DFT results

## BiCuBr4 in P-1, (100) surface
r2SCAN results
surface energy: 0.10 J/m²

## (100) Ag₂Al₂O₅ surface in C2/m, monoclinic
r2SCAN results
surface energy: 0.30 J/m²

## Ni2Pt8Cu3Zn2Al in P4/mmm, (110) surface
r2SCAN results
surface energy: 1.95 J/m²

## (010) LiCu₅As₂S₈ surface in Pm, monoclinic
r2SCAN results
remark: may be polar
surface energy: 0.37 J/m²

## (112̄2) HfW₇N₁₂ surface in P3̄1m, trigonal
r2SCAN results
surface energy: 2.20 J/m²

## calcium metaantimonate (CaSb₂O₆) in P6₃/mcm, hexagonal, (101̄3) surface
r2SCAN results
surface energy: 1.13 J/m²

## (112) GaAlGeO₅ surface in P2₁/c, monoclinic
r2SCAN results
surface energy: 1.09 J/m²

## (101̄2) Sc₃Hf₂Si₃ surface in P6₃/mcm, hexagonal
r2SCAN results
surface energy: 1.65 J/m²

## (0001) Cs₂Sc₆S₉ surface in P6̄2m, hexagonal
r2SCAN+rVV10 results
surface energy: 0.34 J/m²

## AgIn8Ga7Al16O48 in P1, (101) surface
r2SCAN results
surface energy: 0.55 J/m²

## (101) Ag₂Al₂Te₃Se surface in C2, monoclinic
r2SCAN+rVV10 results
surface energy: 0.48 J/m²

## Pd3Pb3Bi4 in Cmcm, (111) surface
r2SCAN results
surface energy: 0.48 J/m²